Task: estimate the TASK result for Al₂Te₂S₃ [C2/m] (same cell size and shape as Ga₂Te₂S₃) (remark: doubtful).
Answer: directionally averaged hole effective mass (harmonic mean) 0.317 m₀